Calculated properties

formula; space group; case; method; result
CrS6Sb2; C2/m; at 600 K; r2SCAN+rVV10; "force from third-order IFCs as % of that from second-order IFCs at classical thermal displacements 24; percentage share of four-phonon interactions in the scattering of heat-conducting phonons 10; off-diagonal contribution to lattice thermal conductivity in percent 5"
Br2Cu2O6Sr2Te; P2_1/c; at 300 K; DFT-r2SCAN; "upper cut-off frequency enclosing 50% of the integrated spectral thermal conductivity κ(ω) 42 1/cm; upper cut-off frequency enclosing 90% of the integrated spectral thermal conductivity κ(ω) 259 1/cm"